Calculated properties

* NbVO5(100) surface (space group P4/nmm), 6.8-Å-thick slab: DFT-HSE06 conduction band minimum below the vacuum level 4.66 eV
* InGaSn2 (space group P4/mmm), Zn substituting for In, 1 in 8: DFT-HSE06 (remark: doubtful: the cells may differ in a second way, such as a distortion that only some of them made, so their differences needn't come from the stated change) substitution energy 0.87 eV
* LaAu(001) surface (space group Pnma), 5.9-Å-thick slab: DFT-r2SCAN E_vac − EF 2.60 eV
* Zr2PdPtIn4 (space group P4/mmm): r²SCAN-L (remark: doubtful: it includes the strain energy of another functional's geometry) formation energy referenced to the P4/mmm phases of ZrPdIn2 and ZrPtIn2 -6.333 meV atom⁻¹